First-principles data

At the GGA-PBE level, In$_4$NP$_2$As (space group Amm2, orthorhombic) (at 8 GPa) shows a volume of 22 Å³ per atom.
According to r²SCAN, TiSiC$_2$ (space group P3m1, trigonal) (biaxial ε$_∥$ = -1%, (0001) plane) has a volume of 12 Å³ per atom.
According to GGA-PBE, NaNbS$_2$ (space group P6$_3$/mmc, hexagonal) has a calculated smallest direct gap of 1.363 eV.
According to GGA-PBEsol, a sheet of zirconium(IV) sulfide has an electron affinity of 5.3 eV.
At the GGA-PBEsol level, ordered Sc$_{0.5}$Al$_{0.5}$N (space group P4/mmm, tetragonal) (uniaxially strained by +2% along [100]) shows a lattice constant c of 4.284 Å, a density of 4.126 g/cm³, a mean distance to the nearest neighbour of 2.142 Å, a shortest distance from Al to its first shell of neighbours of 2.142 Å, a longest distance from Al to its first shell of neighbours of 2.167 Å and a mean transverse strain of -0.346 %.
At the GGA-PBE level, Li$_2$BiNbO$_6$ (space group R$\bar{3}$, rhombohedral) (remark: without LO-TO splitting) shows a top optical phonon of 702 cm⁻¹.
According to PET-MAD-S 1.6 (machine-learned potential), ordered Sn$_{0.5}$Ge$_{0.5}$Pb$_3$ (space group P$\bar{4}$2m, tetragonal) (+1.5% (001) biaxial strain, out-of-plane dimension fixed) has an energy relative to the unstrained cell of 4.002 meV/atom and a mean in-plane stress, positive in tension of 1.080 GPa.
According to r²SCAN, HfTaTi$_2$O$_8$ (space group Pmmm, orthorhombic) (biaxial ε$_∥$ = -1%, (001) plane) has a density of states within about 0.4 eV of the Fermi level of 0.350 states/eV per atom, a spin polarisation near the Fermi level of 48.85 %, a largest spin moment on one atom of 0.463 μB, an energy relative to the unstrained cell of 4.569 meV/atom and a mean in-plane stress, positive in tension of -6.164 GPa.